compound & space group & functional & G [GPa] & tensile modulus [GPa] & lateral contraction ratio ν & crystal density [g/cm^3] & bulk modulus [GPa] & universal anisotropy index A^U \\
\hline
SrAgSb & P6$_{3}$/mmc & r2SCAN+rVV10 & 32.2 & 79.5 & 0.23 & 6.27 & 45.4 & 0.50 \\
Y$_{2}$RuGe & Amm2 & r²SCAN & 33.5 & 89.4 & 0.33 & 6.58 & 89.6 & 0.99 \\
ThCr2Si2-type TlCo$_{2}$S$_{2}$ & - & r²SCAN & 26.2 & 67.6 & 0.29 & 6.81 & 53.2 & 0.44 \\
Mg$_{6}$Rh$_{5}$Pd & Cmmm & r²SCAN & 63.8 & 163 & 0.28 & 7.14 & 124 & 0.26 \\
Mg$_{4}$FeRh$_{5}$ & P4/mmm & r²SCAN & 74.1 & 189 & 0.28 & 7.67 & 141 & 0.21 \\
VMoNi & P4/nmm & r²SCAN & 98.0 & 258 & 0.32 & 8.68 & 237 & 0.11 \\
EuBi$_{2}$ & I4$_{1}$/amd & r2SCAN+rVV10 & 24.1 & 61.1 & 0.27 & 10.1 & 43.5 & 0.43 \\
MgTiIr$_{4}$Zn$_{2}$ & P4/mmm & r²SCAN & 99.5 & 259 & 0.30 & 14.4 & 217 & 0.39 \\
Pd$_{2}$PtAg & Cmmm & r²SCAN & 59.7 & 162 & 0.35 & 13.9 & 185 & 0.95 \\
LaCu$_{2}$AlSi & P4/nmm & r²SCAN & 63.6 & 158 & 0.24 & 6.00 & 102 & 0.40 \\
C$_{9}$H$_{9}$N$_{3}$O$_{2}$ & P$\bar{1}$ & r2SCAN+rVV10 & 6.3 & 16.6 & 0.31 & 1.56 & 13.8 & 6.7 \\
CaAl$_{12}$Si$_{4}$O$_{27}$ & P$\bar{3}$ & r²SCAN & 141 & 351 & 0.24 & 3.87 & 225 & 0.01 \\
InSnSb & P3m1 & r2SCAN+rVV10 & 24.5 & 61.6 & 0.26 & 6.83 & 42.5 & 1.6 \\
BiCoO(AsO$_{4}$) & P$\bar{1}$ & r2SCAN+U & 31.7 & 82.6 & 0.30 & 6.56 & 66.4 & 2.8 \\
RbInMo$_{2}$O$_{8}$ & P$\bar{3}$m1 & r²SCAN & 17.7 & 45.0 & 0.27 & 3.83 & 27.0 & 1.2 \\
La2PdAl3 & R-3m & r²SCAN & 41.9 & 107 & 0.28 & 6.00 & 79.5 & 0.12 \\